First-principles data

Compound, Space group, Functional, Result
SrCaRu2O6, Amm2, MS-PBEl, average DOS within approximately ±0.4 eV of the Fermi level 0.606 states/eV per atom
rhombohedral Al₇Ti₆, R3̄m, r2SCAN+D3(BJ)-ATM, average DOS within approximately ±0.4 eV of the Fermi level 0.568 states/eV per atom
orthorhombic NiTiSi, -, DFT-LDA, average DOS within approximately ±0.4 eV of the Fermi level 0.555 states/eV per atom
FeIr3, Pm-3m, AM05, average DOS within approximately ±0.4 eV of the Fermi level 1.262 states/eV per atom; DOS spin polarization near E_F 18.95 %; highest spin moment of any atom 2.698 Bohr magnetons